Computed values

| compound | space group | system | theory | mean density of states in a window of roughly ±0.4 eV centred on E_F [states/eV per atom] |
|---|---|---|---|---|
| Y5Ni2Te | Fmmm | neutral O interstitial, 32-atom cell | HSE06 | 0.658 |